{"formula": "Zn2InGaO5", "sg": "#194", "case": "(11-20)-oriented surface, Zn2InGaO5 termination above Zn2InGaO5", "xc": "r2SCAN meta-GGA", "outer atoms move out from slab middle (Zn) [Å]": -0.24, "outer atoms move out from slab middle (In) [Å]": -0.15, "outer atoms move out from slab middle (Ga) [Å]": -0.14, "outer atoms move out from slab middle (O) [Å]": 0.02}
{"formula": "D019 Mn3Ga", "sg": "P63/mmc", "case": "(0001) surface, ending in Mn3Ga over Mn3Ga", "xc": "r2SCAN meta-GGA", "outer atoms move out from slab middle (Mn) [Å]": 0.04, "outer atoms move out from slab middle (Ga) [Å]": 0.09}
{"formula": "Ca5In2N4", "sg": "#64", "case": "(001)-oriented surface, In termination above Ca", "xc": "r2SCAN meta-GGA", "outer atoms move out from slab middle (In) [Å]": 0.19}
{"formula": "mawbyite (PbFe2(AsO4)2(OH)2)", "case": "(20-1)-oriented surface, half a layer of PbFe2 termination above 2 O", "xc": "r2SCAN+U", "outer atoms move out from slab middle (Pb) [Å]": -0.42}
{"formula": "rock-salt GeSe", "sg": "Fm-3m", "case": "(100) surface, ending in GeSe over GeSe", "xc": "r2SCAN meta-GGA", "outer atoms move out from slab middle (Ge) [Å]": -0.06, "outer atoms move out from slab middle (Se) [Å]": 0.06}
{"formula": "Hg2Cd", "sg": "I4/mmm", "case": "(101) surface, ending in Hg over Cd", "xc": "r2SCAN meta-GGA", "outer atoms move out from slab middle (Hg) [Å]": -0.06}
{"formula": "BiI3-type iron(III) chloride", "case": "(0001)-oriented surface, 3 Cl termination above 2 Fe", "xc": "r2SCAN+U+rVV10", "outer atoms move out from slab middle (Cl) [Å]": 0.01}
{"formula": "Y2Ni3RhGa4", "sg": "#115", "case": "(112)-oriented surface, NiGa termination above Y2NiRhGa2", "xc": "r2SCAN meta-GGA", "outer atoms move out from slab middle (Ga) [Å]": 0.06, "outer atoms move out from slab middle (Ni) [Å]": -0.35}
{"formula": "Ba2InAlO5", "sg": "P63/mmc", "case": "(0001) surface, ending in half a plane of BaO over Al", "xc": "r2SCAN meta-GGA", "outer atoms move out from slab middle (O) [Å]": -0.03, "outer atoms move out from slab middle (Ba) [Å]": -0.25}
{"formula": "Ca2NI", "sg": "#194", "case": "(0001)-oriented surface, half a layer of I termination above Ca", "xc": "r2SCAN meta-GGA", "outer atoms move out from slab middle (I) [Å]": -0.12}
{"formula": "Co2Si3", "sg": "#116", "case": "(001)-oriented surface, half a layer of CoSi2 termination above Co", "xc": "r2SCAN meta-GGA", "outer atoms move out from slab middle (Si) [Å]": 0.01, "outer atoms move out from slab middle (Co) [Å]": -0.53}
{"formula": "CaNiSn2", "sg": "#63", "case": "(001)-oriented surface, Sn termination above CaNi", "xc": "r2SCAN meta-GGA", "outer atoms move out from slab middle (Sn) [Å]": -0.13}